Simulation summary

crystal, case, theory, remark, result
unsupported (011) nanosheet comprising 8 cationic layers of orthorhombic Pbcn-HfO2, "Miller indices referred to a 4.9 × 5.7 × 5.2 Å cell, 2 H2O adsorbed per 38 Å² surface cell on each side", r2SCAN+rVV10, not checked against measurements, "surface stress along the 4.90 Å cell edge (tensile positive) -0.85 N/m; surface stress f_⊥ (perpendicular to the 4.90 Å cell edge, positive for tension) -0.06 N/m; absolute shear surface stress along the 4.90 Å lattice vector 0.00 N/m"
amorphous In-Zn-O with In:Zn = 5:1, "In atom (bonded to 5 O at 2.08 to 2.24 Å), undefected host, quenched structure no. 6", r2SCAN, "such values missed their lab check, which had only other elements; a learned potential made the glass", indium-115 quadrupolar coupling C_Q 255 MHz; quadrupolar asymmetry parameter η_Q 0.81